Calculated properties

Task: estimate the r²SCAN on HSE06 geometries result for the Sc-Mg pair (ScAl–MgAl) in wurtzite AlN (P6₃mc, hexagonal) (charge 0, spin 1/2, about Cs symmetry, nucleus: N with 2 Al at 1.84 Å, 1 Mg at 1.99 Å and 1 Sc at 2.05 Å, 3.22 Å from the atom with the most spin).
Answer: e²Qq/h (¹⁴N) -0.60 MHz and net unpaired spin inside the atomic Voronoi polyhedron 0.092 electrons

Q: What does r²SCAN on HSE06 geometries give for the vacancy-Mg pair (VB–MgB) in cubic BN (charge -1, spin 1/2, about C1 symmetry, nucleus: N with 4 B at 1.55 to 1.58 Å, 2.42 Å from the atom with the most spin) (remark: the ground state is unsure)?
A: The e²Qq/h (¹⁴N) is 0.14 MHz and the net unpaired spin inside the atomic Voronoi polyhedron is 0.037 electrons.